Calculations on gaseous Si(CH2SiMe3)F3⁺ (doublet, cation of: trifluoro(trimethylsilylmethyl)silane) with ωB97X-D3(BJ) yield a distance from central Si to ligand C of 1.844 Å, a min. Si-F distance (centre to ligand) of 1.566 Å, a longest center-to-ligand Si–F distance of 1.587 Å, a smallest C-Si-F angle (at the central atom) of 108 degrees, a largest C-Si-F angle (at the central atom) of 112 degrees and a smallest F-Si-F angle (at the central atom) of 108 degrees. With ωB97X-D3(BJ), we obtain for the transition state of the gas-phase reaction Hf(MeCp)2(CH3)2 + cyclo[OSiH2OSiH2] → Hf(OSiH2OSiH2CH3)(MeCp)2(CH3) (singlet path; second reactant: a molecular model of a siloxane ring of two Si; surface modeled: silica) a bond-forming Si···C distance of 2.58 Å and a Mayer's bond order for the nascent silicon-carbon bond of 0.26. Calculations on gaseous Si(tBu)Cl2⁺ (singlet, cation of: (tert-butyl)dichlorosilicon) with ωB97X-D3(BJ) yield a distance from central Si to ligand C of 1.847 Å, a distance from central Si to ligand Cl of 1.964 Å, an angle C-Si-Cl of 122 degrees and a Cl-Si-Cl bond angle of 115 degrees. With PBE0-D3(BJ), we obtain for gaseous Si(iPr)4 a d_Si-C (central atom-ligand bond) of 1.904 Å, an IAO atomic charge at the Si center of 1.06 e and a q_Bader(Si), central atom of 2.77 e. With ωB97X-D3(BJ), we obtain for the reactant complex of the gas-phase ligand exchange Al(C2H5)3 + SiH2Cl2 → Al(C2H5)2Cl + SiH2ClCH2CH3 (singlet) a r(Si–C) for the bond made in the reaction of 3.45 Å and a Mayer bond index of the Si-C bond that the reaction creates of 0.02. Calculations on the transition state of the gas-phase protolysis Si(CH3)3(N(CH3)2) + N2H4 → Si(CH3)2(N(CH3)2)(NHNH2) + CH4 (singlet path) with ωB97X-D3(BJ) yield a length of the Si-C bond being cleaved of 2.45 Å, a Mayer bond order (MBO) of the Si–C bond being broken of 0.53, a length of the H-N bond being cleaved of 1.14 Å, a Mayer bond order (MBO) of the H–N bond being broken of 0.60, a bond-forming Si···N distance of 1.88 Å and a Mayer's bond order for the nascent silicon-nitrogen bond of 0.81. With ωB97X-D3(BJ), we obtain for the homogeneous gas-phase reaction in which Si(CH3)3(N(CH3)2) exchanges a ligand with Si2H6 to yield SiH(CH3)2(N(CH3)2) and CH3SiH2SiH3 a length of the reacting Si–C bond in the first reactant of 1.87 Å, a first-reactant Mayer bond order for the Si–C bond that undergoes reaction of 1.13, a first reactant's Hirshfeld charge on silicon of 0.41 e, a second reactant's reacting Si–H bond length of 1.49 Å, a MBO(Si–H) for the reacting bond in the second reactant of 0.95 and a Hirshfeld charge q(Si) at the reaction centre of the second reactant of 0.2 e. With B3LYP-D4/C-PCM, we obtain for the intermediate in the aqueous cleavage of the Si-C bond of Si(OH)2F-CH3 (a cluster model of a low-k organosilicate) by acid hydrolysis with H3O⁺ (3 further explicit waters, etchant at 1 mol/L, associative path; at this point: adduct) a d(Si–C) for the bond to the leaving group of 1.855 Å. With B3LYP-D4/C-PCM, we obtain for the first transition state in the aqueous cleavage of the Si-C bond of Si(OH)3-CH2Cl (a cluster model of a low-k film, as made or after a plasma) by F⁻ (3 further explicit waters, etchant at 1 mol/L, associative path; at this point: Si-F forms) a d(Si–C) for the bond to the leaving group of 1.895 Å, a modulus of the imaginary frequency ω_i of 117 cm⁻¹, a d(Si–F) of the forming bond of 2.194 Å and a forming bond–leaving group bond angle of 77 degrees. With ωB97X-D3(BJ), we obtain for the transition state of the gas-phase ligand exchange Pt(CH3)2(cod) + SiH2Cl2 → Pt(CH3)(cod)Cl + SiH2ClCH3 (singlet path; cod: 1,5-cyclooctadiene) a bond-forming Si···C distance of 1.95 Å and a Mayer's bond order for the nascent silicon-carbon bond of 0.92. Calculations on gaseous SiEt(NMe2)3⁺ (doublet, cation of: tris(dimethylamino)(ethyl)silane) with ωB97X-D3(BJ) yield a distance from central Si to ligand C of 1.847 Å, a min. Si-N distance (centre to ligand) of 1.686 Å, a longest center-to-ligand Si–N distance of 1.772 Å, a min ∠C-Si-N of 111 degrees, a maximum C-Si-N angle of 117 degrees and a smallest nitrogen–silicon–nitrogen angle of 95 degrees. Calculations on gaseous Si(tBu)Cl3 with PBE0-D3(BJ) yield a d_Si-C (central atom-ligand bond) of 1.873 Å, a d_Si-Cl (central atom-ligand bond) of 2.044 Å, an IAO atomic charge at the Si center of 1.12 e and a q_Bader(Si), central atom of 2.87 e. With ωB97X-D3(BJ), we obtain for the post-reaction complex for the gas-phase silyl transfer Al(CH3)2Cl + Si2H6 → Al(SiH3)(CH3)Cl + SiH3CH3 (singlet state) a r(Si–C) for the bond made in the reaction of 1.85 Å and a Mayer bond index of the Si-C bond that the reaction creates of 1.15. Calculations on gaseous SiMe2Cl2 (name: dichlorodimethylsilane) with ωB97X-D3(BJ) yield a distance from central Si to ligand C of 1.850 Å, a distance from central Si to ligand Cl of 2.055 Å, a C-Si-C bond angle of 114 degrees, an angle C-Si-Cl of 109 degrees and a Cl-Si-Cl bond angle of 108 degrees. With ωB97X-D3(BJ), we obtain for the gas-phase ligand exchange SiH(CH3)3 + BH3 → SiH2(CH3)2 + BH2CH3 a length of the reacting Si–C bond in the first reactant of 1.87 Å, a first-reactant Mayer bond order for the Si–C bond that undergoes reaction of 1.11, a first reactant's Hirshfeld charge on silicon of 0.36 e, a second reactant's reacting B–H bond length of 1.20 Å, a MBO(B–H) for the reacting bond in the second reactant of 0.98 and a Hirshfeld charge on B in the second reactant of 0.18 e. With B3LYP-D4/C-PCM, we obtain for the first transition state in the aqueous cleavage of the Si-C bond of Si(OH)2F-CH3 (a cluster model of a low-k organosilicate) by OH⁻ (3 further explicit waters, etchant at 1 mol/L, associative path; at this point: Si-O forms and H transfer) a d(Si–C) for the bond to the leaving group of 1.856 Å, a modulus of the imaginary frequency ω_i of 134 cm⁻¹, a d(Si–O) of the forming bond of 2.469 Å and a forming bond–leaving group bond angle of 84 degrees. With B3LYP-D4/C-PCM, we obtain for the transition state in the aqueous cleavage of the Si-C bond of Si(OH)3-CH2SiH3 (a cluster model of SiC or SiCO) by water (1 further explicit water, in pure water, direct path with no adduct; at this point: Si-O forms, Si-C breaks and H transfer) a d(Si–C) for the bond to the leaving group of 2.517 Å, a modulus of the imaginary frequency ω_i of 725 cm⁻¹, a d(Si–O) of the forming bond of 1.745 Å and a forming bond–leaving group bond angle of 73 degrees. Calculations on the intermediate in the aqueous cleavage of the Si-C bond of Si(CH2SiH3)F2-CH2SiH3 (a cluster model of SiC or SiCO) by F⁻ (3 further explicit waters, etchant at 1 mol/L, associative path; at this point: adduct) with B3LYP-D4/C-PCM yield a d(Si–C) for the bond to the leaving group of 1.875 Å. With B3LYP-D4/C-PCM, we obtain for aqueous Si(OH)3-CH2Cl (before any attack on the bond shown by the dash) a d(Si–C) for the bond to the leaving group of 1.867 Å. Calculations on the intermediate in the aqueous cleavage of the Si-C bond of Si(OH)3-CH3 (a cluster model of a low-k organosilicate) by F⁻ with NH4⁺ (3 further explicit waters, etchant at 1 mol/L, its parts already together, associative path; at this point: adduct) with B3LYP-D4/C-PCM yield a d(Si–C) for the bond to the leaving group of 1.876 Å, a new Si–F bond length of 1.856 Å and a new bond–leaving group bond angle of 89 degrees. With ωB97X-D3(BJ), we obtain for the transition state of the gas-phase reaction Al(CH3)3 + cyclo[CH2SiH2CH2SiH2] → Al(CH2SiH2CH2SiH2CH3)(CH3)2 (singlet path; second reactant: a molecular model of a carbosilane ring of two Si; surface modeled: a low-k organosilicate) a bond-forming Si···C distance of 2.27 Å and a Mayer's bond order for the nascent silicon-carbon bond of 0.52. Calculations on the SiH(CH3)3 + Si2H6 → CH3SiH(CH3)SiH3 + SiH3CH3 silylation transition state in the gas phase (reaction path with spin multiplicity 1) with ωB97X-D3(BJ) yield a bond-forming Si···C distance of 2.15 Å and a Mayer's bond order for the nascent silicon-carbon bond of 0.59. Calculations on gaseous SiMe4 (name: tetramethylsilane) with ωB97X-D3(BJ) yield a distance from central Si to ligand C of 1.875 Å and a C-Si-C bond angle of 109 degrees. With ωB97X-D3(BJ), we obtain for gaseous SiMe(NMe2)2⁺ (singlet, cation of: bis(dimethylamido)(methyl)silicon) a distance from central Si to ligand C of 1.833 Å, a distance from central Si to ligand N of 1.656 Å, a min ∠C-Si-N of 119 degrees, a maximum C-Si-N angle of 121 degrees and a N-Si-N bond angle of 121 degrees. Calculations on gaseous SiMe3(O2CH) with PBE0-D3(BJ) yield a d_Si-C (central atom-ligand bond) of 1.858 Å, a shortest Si–O bond distance between the central atom and a ligand of 1.715 Å, a maximum centre–ligand Si–O bond distance of 2.983 Å, an IAO atomic charge at the Si center of 1.37 e and a q_Bader(Si), central atom of 2.94 e. Calculations on gaseous SiMe3F (name: fluorotrimethylsilane) with ωB97X-D3(BJ) yield a distance from central Si to ligand C of 1.861 Å, a d(Si–F) of 1.619 Å, a C-Si-C bond angle of 112 degrees and an angle C-Si-F of 107 degrees. Calculations on the first transition state in the aqueous cleavage of the Si-C bond of Si(CH3)2(OH)-CH3 (a cluster model of a low-k organosilicate) by HF (3 further explicit waters, etchant at 1 mol/L, dissociative path; at this point: Si-C breaks and H transfer) with B3LYP-D4/C-PCM yield a d(Si–C) for the bond to the leaving group of 2.059 Å and a modulus of the imaginary frequency ω_i of 555 cm⁻¹. Calculations on gaseous Si(vinyl)4 with PBE0-D3(BJ) yield a d_Si-C (central atom-ligand bond) of 1.865 Å, an IAO atomic charge at the Si center of 1.12 e and a q_Bader(Si), central atom of 2.86 e. Calculations on the second transition state in the aqueous cleavage of the Si-C bond of Si(OH)3-CH2SiH3 (a cluster model of SiC or SiCO) by OH⁻ (2 further explicit waters, etchant at 1 mol/L, associative path; at this point: Si-C breaks and H transfer) with B3LYP-D4/C-PCM yield a d(Si–C) for the bond to the leaving group of 2.812 Å and a modulus of the imaginary frequency ω_i of 189 cm⁻¹. Calculations on the second transition state in the aqueous cleavage of the Si-C bond of Si(OH)2F-CH2SiH3 (a cluster model of SiC or SiCO) by F⁻ (3 further explicit waters, etchant at 1 mol/L, associative path; at this point: Si-C breaks and H transfer) with B3LYP-D4/C-PCM yield a d(Si–C) for the bond to the leaving group of 2.712 Å and a modulus of the imaginary frequency ω_i of 388 cm⁻¹. Calculations on the second transition state in the aqueous cleavage of the Si-C bond of Si(OH)F2-CH2SiH3 (a cluster model of SiC or SiCO) by OH⁻ (3 further explicit waters, etchant at 1 mol/L, associative path; at this point: Si-C breaks and H transfer) with B3LYP-D4/C-PCM yield a d(Si–C) for the bond to the leaving group of 2.710 Å and a modulus of the imaginary frequency ω_i of 388 cm⁻¹. Calculations on gaseous SiMe2(SH)⁺ (singlet, cation of: dimethyl(sulfanyl)silicon) with ωB97X-D3(BJ) yield a distance from central Si to ligand C of 1.824 Å, a d(Si–S) of 2.039 Å, a C-Si-C bond angle of 122 degrees, a min ∠C-Si-S of 116 degrees and a maximum C-Si-S angle of 122 degrees.